Simulation summary

crystal & symmetry & case & method & surface energy [J/m^2] \\
\hline
monoclinic Sc$_{2}$Zr$_{3}$CoNi$_{4}$Sn$_{5}$ & #5 & (10$\bar{2}$) surface plane & r2SCAN meta-GGA & 1.7 \\